First-principles data

orthorhombic FrO<sub>8</sub> in #71 by r²SCAN → average electron effective mass 3.80 m0
monoclinic PaNa<sub>3</sub>S<sub>4</sub> in #13 by r²SCAN → average electron effective mass 19.00 m0
C8H5NO4 in Pna21 by r2SCAN+rVV10 → average electron effective mass 5.10 m0
Li2SrRu2O7 in I4/mmm by r²SCAN → average electron effective mass 0.26 m0
orthorhombic Rb<sub>8</sub>As<sub>2</sub>Te in #71 by r2SCAN+rVV10 → average electron effective mass 0.22 m0
trigonal PaVP<sub>2</sub>O<sub>8</sub> in #164 by r2SCAN+U → average electron effective mass 6.20 m0
orthorhombic GaSBr in #31 by r2SCAN+rVV10 → average electron effective mass 0.38 m0
tetragonal V<sub>2</sub>MnRb<sub>2</sub>O<sub>7</sub> in #136 by r2SCAN+U → average electron effective mass 21.00 m0